First-principles data

Q: What does rev-vdW-DF2 give for a 5-atom Mn cluster on bare β-Si3N4(0001) (lowest-energy geometry found, no chemical reaction with the support) (remark: the same calculation in r2SCAN+rVV10 missed its lab check; an atom lies within the surface; the surface is metastable, as it has a lower form)?
A: The dissociation energy for loss of one atom as an isolated adatom is -0.65 eV.